β-Si3N4, Ge(Si) center, charge -2, Ge relaxed off the site, like an interstitial beside a vacancy; HSE06 (remark: its small supercell probably lowers the symmetry); shortest Ge–N distance among the neighbors of Ge and of its initial site: 1.94 Å; k_stretch(Ge–N) for the N closest to Ge among those adjacent to it or to its initial site: 9.4 eV/Å²; distance r(Ge–N) for the 2nd to 3rd nearest of the N atoms adjacent to Ge or to its site before relaxation: 2.01 Å; longitudinal force constant between Ge and each of the 2nd to 3rd nearest N atoms neighboring it or its starting site: 6.8 eV/Å²; interatomic distance between Ge and the 4th nearest of the nitrogen atoms neighboring it or its starting position: 3.46 Å; Ge–N bond-stretching force constant (4th closest N atom among the neighbours of Ge and of its original site): -0.6 eV/Å²
GaN, Ge(Ga) center, charge +1; HSE06; Ge–N distance to the 4 nearest N neighbors: 1.89 Å; k_stretch(Ge–N) for the 4 nearest N atoms: 11.8 eV/Å²